{"compound": "aqueous cleavage of the Si-Si bond of SiH(OSiH3)(SiH3)-SiH3 (a cluster model of silicon's native oxide) by water (helped by H3PO4)", "system": "with 3 extra explicit water molecules and 1 M etchant, via an associative route", "method": "ωB97M-V/SMD//B3LYP-D4", "remark": "this method missed its lab check", "electronic energy of the post-reaction complex with respect to the separated reactants [kJ mol⁻¹]": -126.0}
{"compound": "breaking of the silicon-silicon bond in Si(SiH3)3-SiH3 (a molecular model of silicon) by the NH2O⁻ ion in water", "system": "with 3 extra explicit water molecules and 1 M etchant, via an associative route", "method": "ωB97M-V/SMD//B3LYP-D4", "remark": "this method missed its lab check", "electronic energy of the post-reaction complex with respect to the separated reactants [kJ mol⁻¹]": -93.8}